First-principles data

Within PBEsol + Boltzmann transport with a constant mean free path, TiS [P-6m2] (r2SCAN lattice parameters and atomic positions) (remark: the same calculation in r2SCAN missed its lab check) is found to have an apparent carrier concentration from the magnitude of the mean Hall coefficient at 295 K of 0.237 ×10²² cm⁻³ and a 295 K Hall mobility per nm of MFP of 3.21 cm2/V·s.